Simulation summary

compound & space group & functional & result \\
\hline
SrNiSi2O6 & C2/c & r2SCAN+U shifted to the HSE06 gap & photon energy at which the direct absorption coefficient reaches 1 μm⁻¹ 5.91 eV; computed onset–gap separation (E_onset − E_gap) 0.13 eV; photon energy at which the direct absorption coefficient reaches 10 μm⁻¹ 7.01 eV; α at 589 nm (direct transitions only) 0.00 per μm; theoretical maximum power conversion efficiency of a 0.5 μm thick solar cell from direct absorption 0.0 % \\
hexagonal Nb₃PTe₃ & P6₃/m & HSE & computed energy gap 0.00 eV \\
Ag6InSb & Pmm2 & r²SCAN & K_0 88 GPa \\
orthorhombic CdZnTeSe & I2₁2₁2₁ & r2SCAN+rVV10 & hole mass along the a-axis 0.54 m_0; hole effective mass along the b axis 0.58 m_0; hole effective mass along the c axis 0.66 m_0 \\